Simulation summary

r2SCAN+rVV10 gives CrCo2 (Cmcm) (-2% biaxial strain in the (001) plane) an atomic volume of 9.9 Å³/atom. DFT (r2SCAN) gives BiTl$_2$FeO$_6$ (P1) (spiral order, spins rotating in 120° steps) a magnetization M of 0.00 μB per atom. PET-OMAD-S (machine-learned potential) predicts that SrRu$_2$GeAs (Cm) has an atomic volume of 18.8 Å³/atom. optB88-vdW predicts that Mg2CdZn2Se5 (I-4m2) has an electron effective mass of 0.14 m0. hybrid DFT (HSE06) predicts that Fe$_2$Co$_5$Ni$_5$ (C2/m) (ε$_{biax}$ = +1% in the (010) plane, all other strains zero) has a magnetization M of 1.66 μB per atom. DFT (r2SCAN) predicts that Li$_4$Ba$_2$SrCaBi$_4$ (C2/m) has a cell parameter a of 19.18 Å, a b lattice parameter of 4.958 Å, a unit-cell edge length c of 8.591 Å, a D$_{calc}$ of 5.756 g/cc, an average nearest-neighbor distance of 3.061 Å and a lattice angle β of the conventional cell of 116.6 °. DFT-PBEsol predicts that B2 CuTi has a N(E) within ~0.2 eV of E$_F$ of 0.908 states/eV per atom, an avg. Fermi velocity v$_F$ of 2.831 10⁵ m/s, a spin polarisation near the Fermi level of -1.69 % and a largest on-site spin moment of 0.585 μ_B. DFT-PBEsol gives TaCo$_6$Ti$_5$ (Cmmm) (P = 5 GPa) a cell parameter a of 4.120 Å, a b lattice parameter of 12.37 Å, a unit-cell edge length c of 5.905 Å, a D$_{calc}$ of 8.543 g/cc, an average nearest-neighbor distance of 2.513 Å and a shortest center-to-vertex distance in the Ti coordination polyhedron of 2.504 Å.